NiVSe2 [P21/m] was studied in r2SCAN meta-GGA, where its mean atomic volume equals 18.3 A^3/atom.
SrIrGe [P63/mmc] was studied in r2SCAN meta-GGA, where its mean atomic volume equals 23.6 A^3/atom.
MgNi2Sn4 [R-3m] was studied in r2SCAN meta-GGA, where its mean atomic volume equals 20.5 A^3/atom.
BaZnGa [P-1] was studied in r2SCAN meta-GGA, where its mean atomic volume equals 28.8 A^3/atom.
Within r2SCAN meta-GGA, Ca2CoRu3Si4 [P-4m2] is found to have a mean atomic volume of 16.4 A^3/atom.
Within r2SCAN meta-GGA, Cr3Pd7 [C2/m] is found to have a mean atomic volume of 14.8 A^3/atom.
AgVO2(SeO3) [Pbcm] was studied in r2SCAN meta-GGA, where its mean atomic volume equals 13.7 A^3/atom.
Cs2CeAs2O6 [C2/m] was studied in r2SCAN+rVV10, where its mean atomic volume equals 20.6 A^3/atom.
Within r2SCAN+rVV10, LuHCl2 [P63/mmc] is found to have a mean atomic volume of 18.3 A^3/atom.
La2Pd3AgGe4 [P-4m2] was studied in r2SCAN meta-GGA, where its mean atomic volume equals 19.8 A^3/atom.
Rb4SiSe4 [P42/nmc] was studied in r2SCAN+rVV10, where its mean atomic volume equals 34.9 A^3/atom.
Within r2SCAN meta-GGA, ScCuAg [I4mm] is found to have a mean atomic volume of 16.7 A^3/atom.